Calculated properties

With HSE06-D3(BJ)//r2SCAN+rVV10, we obtain for the reaction Zr* + 4 F* + H2(g) → Zr vacancy + ZrHF3(g) + HF(g) at a top Zr atom (originally bonded to 6 F) on amorphous ZrF4 (1.39 nm² cell) (remark: r2SCAN+rVV10 missed its lab check on which materials etch; one site of one small amorphous model) a ΔE_overall per atom removed of 4.79 eV.
With RPBE//r2SCAN+rVV10, we obtain for the reaction Zr* + 4 F* + Hdmae(g) → Zr vacancy + ZrF3(dmae)(g) + HF(g) (dmae = 2-dimethylaminoethoxide) at a top Zr atom (originally bonded to 6 F; already out on the surface, 6.4 Å from its lattice site) on fluorinated m-ZrO₂(1̄11) with 18.0 F/nm² (1.33 nm² supercell with the surface rebuilt) (remark: r2SCAN+rVV10 missed its lab check on which materials etch; the surface has many rebuilt forms, and lower ones may exist; the surface is metastable, as it has a lower form) a ΔE_overall per atom removed of 1.08 eV.
With HSE06-D3(BJ)//r2SCAN+rVV10, we obtain for the etch reaction NiF2(s) + CH3OH(g) → NiF(OCH3)(g) + HF(g) of bulk NiF2 (P42/mnm) (remark: only r2SCAN+rVV10 has a lab check's verdict) a ΔE_overall per atom removed of 3.34 eV.
With rev-vdW-DF2//r2SCAN+rVV10, we obtain for the reaction Y* + 3 CH3OH(g) → Y vacancy holding 3 H + Y(OCH3)3(g) at a top Y atom (originally bonded to 5 O) on clean bixbyite Y₂O₃(111) (surface unit cell of 1.94 nm²) (remark: r2SCAN+rVV10 missed its lab check on which materials etch) a ΔE_overall per atom removed of 1.36 eV.